Computed values

Mg<sub>2</sub>Si<sub>2</sub>Y [P4/mmm, #123], neutral Si antisite on the Mg site (SiMg) (site 2 of 2), 30-atom supercell, elemental reference states by PET-MAD-S 1.6 (machine-learned potential) => energy of formation 1.0 eV
cubic CdO<sub>2</sub> [Pa-3, #205], neutral missing O atom (VO), 24-site supercell, μ_Cd at the Cd-rich limit by AM05 (remark: doubtful: it includes the strain energy of another functional's geometry) => energy of formation -0.3 eV
As<sub>3</sub>In<sub>8</sub>P<sub>5</sub> [P3m1, #156], neutral missing In atom (VIn) (site 6 of 8), 48-atom supercell, elemental reference states by r2SCAN => energy of formation 4.5 eV
Mo2CSi [P-6m2], neutral H interstitial, 36-atom cell, from the pure elements by r2SCAN => energy of formation 0.3 eV
half-Heusler MgPtSn, neutral missing Mg atom (VMg), 24-atom supercell, elemental reference states by PBEsol => energy of formation 2.4 eV
AuRh<sub>2</sub>Sc<sub>5</sub> [Fmmm, #69], neutral missing Au atom (VAu), 32-atom supercell, elemental reference states by HSE06 (remark: doubtful: it includes the strain energy of another functional's geometry) => energy of formation 2.7 eV
As<sub>3</sub>Ga<sub>2</sub>In<sub>4</sub>Sb<sub>3</sub> [P1, #1], neutral missing In atom (VIn) (site 3 of 4), 36-atom supercell, elemental reference states by SCAN+rVV10 (remark: doubtful: it includes the strain energy of another functional's geometry) => energy of formation 3.1 eV
GeSi7C7Sn [Cm], neutral Si-on-C antisite (site 2 of 7), 48-atom cell, from the pure elements by r2SCAN => energy of formation 3.2 eV
Al<sub>6</sub>CrHf [P4/mmm, #123], neutral Cr antisite on the Hf site (CrHf), 32-atom supercell, elemental reference states by MS-PBEl (remark: doubtful: it includes the strain energy of another functional's geometry) => energy of formation 1.6 eV
AgLa<sub>4</sub>Mg<sub>3</sub> [P4/mmm, #123], neutral La antisite on the Mg site (LaMg) (14-fold site), 32-atom supercell, elemental reference states by optPBE-vdW (remark: doubtful: it includes the strain energy of another functional's geometry) => energy of formation 0.7 eV
PbSnSSe [P2/m], neutral Sn-on-S antisite, 32-atom cell, from the pure elements by PBEsol (remark: doubtful) => energy of formation 2.1 eV
RbLaS2 [R-3m, No. 166], neutral rubidium vacancy (VRb), pure-element reservoirs, 28-atom supercell by r2SCAN => energy of formation 4.0 eV
L12 Pd<sub>3</sub>Y, neutral missing Pd atom (VPd), 32-site supercell, μ_Pd at the Pd-rich limit by MS1 (remark: doubtful: it includes the strain energy of another functional's geometry) => energy of formation 1.6 eV
Ba3PtAs4 [Immm], neutral He interstitial, 40-atom cell, from the pure elements by PET-OMAD-S (machine-learned potential) => energy of formation 0.4 eV
Pd5Se8 [I-4m2], neutral Se vacancy (3-fold site), 26-atom cell, Pd-rich by r²SCAN+SOC (remark: doubtful: it includes the strain energy of another functional's geometry) => energy of formation 0.4 eV
Al<sub>7</sub>Cu<sub>2</sub>LaY<sub>2</sub> [C2/m, #12], neutral La antisite on the Y site (LaY), 36-atom supercell, elemental reference states by SG4 (remark: doubtful: it includes the strain energy of another functional's geometry) => energy of formation 0.3 eV